LuUO4 (No. 166) | r2SCAN+U | V_zz(Lu): -7.71 ×10²¹ V/m² | asymmetry parameter of the electric field gradient at Lu: 0.55 | Lu NQCC (absolute value): 650 MHz | frequency of the uppermost Lu NQR line: 135 MHz
Zr4MoAl3 (No. 123) | DFT (r2SCAN) | V_zz(Mo): 1.46 ×10²¹ V/m² | asymmetry parameter of the electric field gradient at Mo: 0.00 | Mo NQCC (absolute value): 0.777 MHz | frequency of the uppermost Mo NQR line: 0.233 MHz
Lu3AlO6 (No. 148) | DFT (r2SCAN) | V_zz(Lu): -13.9 ×10²¹ V/m² | asymmetry parameter of the electric field gradient at Lu: 0.22 | Lu NQCC (absolute value): 1177 MHz | frequency of the uppermost Lu NQR line: 251 MHz
CaMg2SnCl8 (P2/m) | r2SCAN+rVV10 | V_zz(Ca): -1.15 ×10²¹ V/m² | asymmetry parameter of the electric field gradient at Ca: 0.40 | Ca NQCC (absolute value): 1.14 MHz | frequency of the uppermost Ca NQR line: 0.240 MHz | V_zz(Mg): 0.48 ×10²¹ V/m² | asymmetry parameter of the electric field gradient at Mg: 0.09
C24H30N4NiO2 (P-1) | r2SCAN+rVV10 | V_zz(Ni): -16.3 ×10²¹ V/m² | asymmetry parameter of the electric field gradient at Ni: 0.53 | Ni NQCC (absolute value): 63.8 MHz | frequency of the uppermost Ni NQR line: 33.3 MHz | V_zz(O): 10.8 ×10²¹ V/m² | asymmetry parameter of the electric field gradient at O: 0.80
ErCuS2 (No. 62) | DFT (r2SCAN) | V_zz(Cu): -3.09 ×10²¹ V/m² | asymmetry parameter of the electric field gradient at Cu: 0.08 | Cu NQCC (absolute value): 16.4 MHz | frequency of the uppermost Cu NQR line: 8.22 MHz
ScTi5In2 (Amm2) | DFT (r2SCAN) | V_zz(Sc): -0.95 ×10²¹ V/m² | asymmetry parameter of the electric field gradient at Sc: 0.42 | Sc NQCC (absolute value): 5.05 MHz | frequency of the uppermost Sc NQR line: 1.06 MHz
NHS7 (No. 62) | r2SCAN+rVV10 | V_zz(N): -10.4 ×10²¹ V/m² | asymmetry parameter of the electric field gradient at N: 0.43 | N NQCC (absolute value): 5.14 MHz | frequency of the uppermost N NQR line: 4.41 MHz | V_zz(H): 3.37 ×10²¹ V/m² | asymmetry parameter of the electric field gradient at H: 0.17
TbPdSn (No. 62) | DFT (r2SCAN) | V_zz(Pd): 4.67 ×10²¹ V/m² | asymmetry parameter of the electric field gradient at Pd: 0.33 | Pd NQCC (absolute value): 74.4 MHz | frequency of the uppermost Pd NQR line: 21.9 MHz | V_zz(Sn): 11.5 ×10²¹ V/m² | asymmetry parameter of the electric field gradient at Sn: 0.01
BaSrH2Cl2 (No. 99) | DFT (r2SCAN) | V_zz(Ba): -0.81 ×10²¹ V/m² | asymmetry parameter of the electric field gradient at Ba: 0.00 | Ba NQCC (absolute value): 4.62 MHz | frequency of the uppermost Ba NQR line: 2.31 MHz | V_zz(Sr): 0.69 ×10²¹ V/m² | asymmetry parameter of the electric field gradient at Sr: 0.00
C14H18Fe (No. 2) | r2SCAN+rVV10 | V_zz(Fe): 4.86 ×10²¹ V/m² | asymmetry parameter of the electric field gradient at Fe: 0.45
BaZrF6 (No. 148) | DFT (r2SCAN) | V_zz(Ba): 8.29 ×10²¹ V/m² | asymmetry parameter of the electric field gradient at Ba: 0.00 | Ba NQCC (absolute value): 47.3 MHz | frequency of the uppermost Ba NQR line: 23.7 MHz | V_zz(Zr): -7.38 ×10²¹ V/m² | asymmetry parameter of the electric field gradient at Zr: 0.00
Sc3RuGa3Si2 (P-62m) | DFT (r2SCAN) | V_zz(Sc): 1.59 ×10²¹ V/m² | asymmetry parameter of the electric field gradient at Sc: 0.72 | Sc NQCC (absolute value): 8.48 MHz | frequency of the uppermost Sc NQR line: 1.72 MHz | V_zz(Ru): 3.28 ×10²¹ V/m² | asymmetry parameter of the electric field gradient at Ru: 0.00
La3Pd4Al4 (I-43m) | DFT (r2SCAN) | V_zz(La): -12.8 ×10²¹ V/m² | asymmetry parameter of the electric field gradient at La: 0.00 | La NQCC (absolute value): 63.9 MHz | frequency of the uppermost La NQR line: 13.7 MHz | V_zz(Pd): -6.74 ×10²¹ V/m² | asymmetry parameter of the electric field gradient at Pd: 0.00
TlLaSiSe4 (No. 11) | r2SCAN+rVV10 | V_zz(Tl): 5.70 ×10²¹ V/m² | asymmetry parameter of the electric field gradient at Tl: 0.16 | V_zz(La): -8.14 ×10²¹ V/m² | asymmetry parameter of the electric field gradient at La: 0.97 | La NQCC (absolute value): 40.5 MHz | frequency of the uppermost La NQR line: 7.80 MHz
NaTl2RhCl6 (No. 225) | r2SCAN+rVV10 | V_zz(Na): 0.00 ×10²¹ V/m² | V_zz(Tl): 0.00 ×10²¹ V/m² | V_zz(Rh): 0.00 ×10²¹ V/m² | V_zz(Cl): 17.9 ×10²¹ V/m² | asymmetry parameter of the electric field gradient at Cl: 0.00 | Cl NQCC (absolute value): 35.4 MHz
CaCr(CO3)2 (No. 2) | r2SCAN+U | V_zz(Ca): -2.16 ×10²¹ V/m² | asymmetry parameter of the electric field gradient at Ca: 0.68 | Ca NQCC (absolute value): 2.13 MHz | frequency of the uppermost Ca NQR line: 0.433 MHz | V_zz(Cr): -4.25 ×10²¹ V/m² | asymmetry parameter of the electric field gradient at Cr: 0.11
K5Pr4Si4O16F (No. 82) | DFT (r2SCAN) | V_zz(Si): 0.95 ×10²¹ V/m² | asymmetry parameter of the electric field gradient at Si: 0.28 | V_zz(F): -3.28 ×10²¹ V/m² | asymmetry parameter of the electric field gradient at F: 0.00
Ba12PdAu6 (No. 148) | DFT (r2SCAN) | V_zz(Pd): -4.67 ×10²¹ V/m² | asymmetry parameter of the electric field gradient at Pd: 0.00 | Pd NQCC (absolute value): 74.5 MHz | frequency of the uppermost Pd NQR line: 22.3 MHz
Mn2BrCl4 (No. 43) | r2SCAN+U+rVV10 | V_zz(Mn): -2.49 ×10²¹ V/m² | asymmetry parameter of the electric field gradient at Mn: 0.48 | Mn NQCC (absolute value): 19.8 MHz | frequency of the uppermost Mn NQR line: 5.72 MHz | V_zz(Br): -29.5 ×10²¹ V/m² | asymmetry parameter of the electric field gradient at Br: 0.53
Mg3Cr2Si3O12 garnet | r2SCAN+U | V_zz(Mg): -0.97 ×10²¹ V/m² | asymmetry parameter of the electric field gradient at Mg: 0.28 | Mg NQCC (absolute value): 4.65 MHz | frequency of the uppermost Mg NQR line: 1.38 MHz | V_zz(Cr): -0.014 ×10²¹ V/m² | asymmetry parameter of the electric field gradient at Cr: 0.00
Mg5Ag2 (No. 72) | DFT (r2SCAN) | V_zz(Ag): -2.69 ×10²¹ V/m² | asymmetry parameter of the electric field gradient at Ag: 0.37
CsLiSrCl4 (P21/m) | r2SCAN+rVV10 | V_zz(Cs): -5.35 ×10²¹ V/m² | asymmetry parameter of the electric field gradient at Cs: 0.78 | Cs NQCC (absolute value): 0.443 MHz | frequency of the uppermost Cs NQR line: 0.089 MHz | V_zz(Li): -0.036 ×10²¹ V/m² | asymmetry parameter of the electric field gradient at Li: 0.22
Cs2S2 (No. 92) | r2SCAN+rVV10 | V_zz(Cs): -5.90 ×10²¹ V/m² | asymmetry parameter of the electric field gradient at Cs: 0.94 | Cs NQCC (absolute value): 0.489 MHz | frequency of the uppermost Cs NQR line: 0.095 MHz | V_zz(S): 27.3 ×10²¹ V/m² | asymmetry parameter of the electric field gradient at S: 0.05
Mg2RhAl4Ge2 (I4/mmm) | DFT (r2SCAN) | V_zz(Al): -2.99 ×10²¹ V/m² | asymmetry parameter of the electric field gradient at Al: 0.74 | Al NQCC (absolute value): 10.6 MHz | frequency of the uppermost Al NQR line: 2.93 MHz | V_zz(Ge): -3.95 ×10²¹ V/m² | asymmetry parameter of the electric field gradient at Ge: 0.00
PdAlTe2 (No. 160) | r2SCAN+rVV10 | V_zz(Pd): -2.24 ×10²¹ V/m² | asymmetry parameter of the electric field gradient at Pd: 0.01 | Pd NQCC (absolute value): 35.8 MHz | frequency of the uppermost Pd NQR line: 10.7 MHz | V_zz(Al): 1.23 ×10²¹ V/m² | asymmetry parameter of the electric field gradient at Al: 0.00
C12H36Cl2P4W (No. 121) | r2SCAN+rVV10 | V_zz(W): 47.4 ×10²¹ V/m² | asymmetry parameter of the electric field gradient at W: 0.00 | V_zz(P): -9.22 ×10²¹ V/m² | asymmetry parameter of the electric field gradient at P: 0.01 | V_zz(Cl): 10.9 ×10²¹ V/m² | asymmetry parameter of the electric field gradient at Cl: 0.14
HfZrTiNi3PdAs4 (No. 6) | DFT (r2SCAN) | V_zz(Hf): -10.3 ×10²¹ V/m² | asymmetry parameter of the electric field gradient at Hf: 0.15 | Hf NQCC (absolute value): 841 MHz | frequency of the uppermost Hf NQR line: 180 MHz | V_zz(Zr): -6.43 ×10²¹ V/m² | asymmetry parameter of the electric field gradient at Zr: 0.75
LaYSe2 (R-3m) | r2SCAN+rVV10 | V_zz(Se): 0.01 ×10²¹ V/m²
Hg9O2F14 (No. 147) | r2SCAN+rVV10 | V_zz(O): -2.71 ×10²¹ V/m² | asymmetry parameter of the electric field gradient at O: 0.00 | O NQCC (absolute value): 1.68 MHz | frequency of the uppermost O NQR line: 0.503 MHz
BaFe3Ge2 (No. 194) | DFT (r2SCAN) | V_zz(Ba): -10.7 ×10²¹ V/m² | asymmetry parameter of the electric field gradient at Ba: 0.00 | Ba NQCC (absolute value): 60.9 MHz | frequency of the uppermost Ba NQR line: 30.5 MHz | V_zz(Ge): -0.38 ×10²¹ V/m² | asymmetry parameter of the electric field gradient at Ge: 0.00
CaMg2Rh2 (P4/mbm) | DFT (r2SCAN) | V_zz(Ca): 5.90 ×10²¹ V/m² | asymmetry parameter of the electric field gradient at Ca: 0.00 | Ca NQCC (absolute value): 5.82 MHz | frequency of the uppermost Ca NQR line: 1.25 MHz | V_zz(Mg): -0.65 ×10²¹ V/m² | asymmetry parameter of the electric field gradient at Mg: 0.86